First-principles data

monoclinic HfO2 in P21/c, F on O's site next to a vacancy of O, on the O site with 4 Hf neighbours at a mean 2.20 Å and the O site with 3 Hf neighbours at a mean 2.08 Å, net spin 0 μB at charge +1 and 1 μB at charge 0 by DD-r2SCAN (remark: such values missed their lab check) → Eem^vert (e⁻ capture, initial q = +1) 0.28 eV, vertical absorption energy for exciting an electron from the defect at charge 0 to the conduction band 2.01 eV